DFT results

Task: estimate the GGA-PBEsol result for Na2CaNI [P4/mmm] (-1.5% uniaxial deformation along [100]) (remark: doubtful: it includes the strain energy of another functional's geometry).
Answer: E_strain -1.104 meV atom⁻¹

Q: What does DFT-LDA give for ordered Zr0.5Ti0.5O2 [Cmmm] ((100) biaxial strain, ε = +0.8%)?
A: The E_strain is 2.483 meV atom⁻¹ and the mean in-plane normal stress in the tension-positive convention is 4.359 GPa.